Simulation summary

compound, space group, case, method, remark, result
an extra Mn atom in hydrogenated amorphous silicon carbonitride (SiCN:H) with 39% H, -, "charge 0, mean over cells", r2SCAN, the glass is a bond-switching model, atoms-in-molecules charge of Mn in the pre-migration state 1.14 e; net spin moment at the initial site of the migration path 5 μ_B; distance from Mn to its nearest atom at the start of migration 1.87 Å; strain energy of the amorphous host at the initial state of the hop 4.31 eV
bare Ru(0001), -, "band of the rock of CH3 bonded to N (mixed with the Ta-N stretch of N bonded to two C, Ru and Ta; the 4th highest in wavenumber of 4 such; one mode per cell) at the reacting site after the step Ta(NMe2)5 → Ta(NMe2)4* + NMe2*, 1.0 nm² cell", r2SCAN+rVV10, not checked against measurements; the product may have lower forms, out-of-plane IR intensity per cell 0.4 km/mol
aluminum nitride, -, "boron-zirconium pair (B_Al–Zr_Al), charge 0, spin 1/2, about C1 symmetry, nucleus: Al with 4 N at 1.89 to 1.91 Å, 5.31 Å from the atom with the most spin", PBEsol on HSE06 geometries, -, spin density integrated over the atom's Voronoi cell 0.005 electrons
hexagonal wurtzite Al₀.₆₇Sc₀.₃₃N(0001) slab between the Ti-terminated (111) surfaces of two TiN electrodes shorted together, -, "8 cation planes thick, ordered alloy with zigzag chains of the rarer cation, rock-salt TiN strained to fit the film, abrupt single-domain model, polarized from bottom to top, with one added N atom in the layer of cation plane 4 from the bottom, one per 55 Å², neutral cell", r2SCAN+rVV10, not checked against measurements; the electrode is strained by up to 5.6%, shortest relaxed distance from the inserted N to a Sc 2.09 Å; distance from the added N to the nearest N (after relaxation) 1.45 Å; shortest relaxed distance from the inserted N to a Al 1.80 Å
Pt-for-Si substitution near the Si₃N₄/Si(001) interface, -, 3.9 Å into the Si from interface 1, HISS, one site in one model, defect level (+1/0) above E_V of silicon 0.10 eV; defect level (0/-1) above E_V of silicon 1.09 eV
the reaction SiH4* → SiH3* + H* on Mo(321) precovered with 5.4 Si per nm², -, 1.11 nm² cell, RPBE//rev-vdW-DF2, the clean surface's value is doubtful, "change in transition-state energy from the clean surface, with both energies relative to the gas 0.68 eV"
Si(111) with one H on each top Si atom, -, "etch step Cl2(g) → Cl (on a further Si) + Cl (on a further Si), with the surface's Si-Si and Si-Si parted, and Si-H formed (the first reaction of Cl2 near the Ge-Si back bond of (*Si)GeCl3), 1.15 nm² cell", transition-state theory on rev-vdW-DF2//r2SCAN+rVV10, r2SCAN+rVV10 missed its lab check on barriers; another bond may react more easily, "log10(rate/s⁻¹) per free site, from the gas at 1 Torr and 25 °C -3.1; log10(rate/s⁻¹) per free site, from the gas at 1 Torr and 250 °C -0.8; log10(rate/s⁻¹) per free site, from the gas at 1 Torr and 600 °C 0.6; log10 of the rate constant (s⁻¹) from the adsorbed state at 25 °C 2.8; log10 of the rate constant (s⁻¹) from the adsorbed state at 250 °C 6.7; log10 of the rate constant (s⁻¹) from the adsorbed state at 600 °C 8.7"
"hydroxylated α-Al2O3(0001), with 15.3 bridging OH per nm²", -, "N atom (in a molecule with no bond to the surface; bonded to C and N; accepting 2 H bonds from O) of intact adsorbed 1,2,4-triazole, coverage 0.73 per nm²", HSE06 ΔSCF on r2SCAN+rVV10 geometries, -, "E_B(N 1s) (adsorbate-free surface E_vac = 0, calibrated to one experimental line) 404.46 eV"
baddeleyite-type hafnia, -, "indium-lithium pair (In_Hf–Liᵢ), charge +1, spin 1/2, about C1 symmetry, nucleus: O with 2 Hf at 2.06 to 2.13 Å, 1 Li at 2.13 Å and 1 In at 2.15 Å, 4.95 Å from the atom with the most spin", PBEsol on HSE06 geometries, -, Fermi contact hyperfine coupling a_iso of ¹⁷O -3.58 MHz; ¹⁷O anisotropic HFCC A_aniso (A∥ = A_iso + 2A_aniso) -4.53 MHz; spin density integrated over the atom's Voronoi cell 0.028 electrons
HZO, Pc, "fluorine-tantalum pair (F_O–Ta_Hf), an ordered alloy, in its lowest form at each charge", HSE06, the pair may not be bound; the supercell may bias an open shell's anisotropy; its two charges lie on unlike sites or axes; not checked against measurements, "CTL (+1/-2) referenced to the valence band edge, cell volume changed hydrostatically by -1.5% 4.950 eV; CTL (+1/-2) referenced to the valence band edge, cell volume changed hydrostatically by +1.5% 4.892 eV; thermodynamic transition level ε(+1/-2) relative to the valence band maximum under -2% biaxial strain in the (001) plane 4.914 eV; thermodynamic transition level ε(+1/-2) relative to the valence band maximum under +2% biaxial strain in the (001) plane 4.921 eV; thermodynamic transition level ε(+1/-2) relative to the valence band maximum, uniaxial stress along [100] giving -1% strain 4.891 eV; thermodynamic transition level ε(+1/-2) relative to the valence band maximum, uniaxial stress along [100] giving +1% strain 4.942 eV"
clean Sc₂O₃(111) slab with the bixbyite structure, -, "ligand transfer O* + SF4 → O-SF3* + F*, which hands F to a top Sc atom (originally bonded to 5 O), 1.67 nm² cell", ωB97M-V//r2SCAN+rVV10, not checked against measurements; the ligand ends on another atom, "reaction energy relative to the separated reactants -1.86 eV; reaction energy from the separated reactants to the product, at the best site found -2.65 eV"
amorphous indium gallium zinc oxide with an atomic ratio of In:Ga:Zn = 3:1:2, -, "Zn atom (bonded to 4 O; 3.74 Å from the defect) at interstitial H (charge -1; as a hydroxyl; nearest metals Ga at 2.3 Å, Zn at 2.5 Å, In at 2.6 Å, In at 2.8 Å and Zn at 2.8 Å)", LAK on r2SCAN geometries, "such values missed their lab check; a learned potential made the glass; it may ionize in a larger cell; metals trap two of the electrons, and in HSE06 such forms are almost never as stable as charge +1; the sign means little, as η is near 1", nuclear quadrupole coupling constant C_Q of ⁶⁷Zn 22.6 MHz